Calculated properties

DFT-PBEsol gives Cs1 K1 S1 Sr2 Te2 (No. 8) (remark: doubtful: the cell and its end members may not have kept one structure) an energy of mixing from Cs2Sr2STe2 and K2Sr2STe2 in the C2/m structure of 7.685 meV/atom.